DFT results

La2NiS6Zn in P21/c by r2SCAN+rVV10 -> V/N 20.2 Å3/atom
Be4In3AlB4S16 in P-4 by DFT-r2SCAN -> density 3.26 g/cm³, decomposition energy ΔEd (compound minus competing phases) 65 meV atom⁻¹, E_coh 4.28 eV/atom
CuRuO5 in P2/m by r2SCAN+rVV10 -> density 5.35 g/cm³, decomposition energy ΔEd (compound minus competing phases) 41 meV atom⁻¹, E_coh 4.34 eV/atom, density of states at the Fermi level 0.20 per eV per atom
CCrNi in C2/m by DFT-r2SCAN -> net magnetic moment μ 0.00 Bohr magnetons per atom
CuO4Y2 in I4/mmm by DFT-r2SCAN -> density 5.90 g/cm³, E_coh 6.31 eV/atom
Bi5LaMn2Sn in P21/m by r2SCAN+rVV10 -> maximum local magnetic moment 3.96 μ_B, magnetic polarization J 0.00 T, magnitude of the spin polarisation P at the Fermi energy 0.00 %, E(lowest non-FM order) − E(FM) -67 meV per magnetic atom
MoO6Zn3 in P31m by DFT-r2SCAN -> density 5.10 g/cm³, E_coh 4.37 eV/atom
Al3Ni2Y in P6/mmm, (11-21) surface, non-spin-polarized by DFT-r2SCAN -> E_surf 1.87 J/m2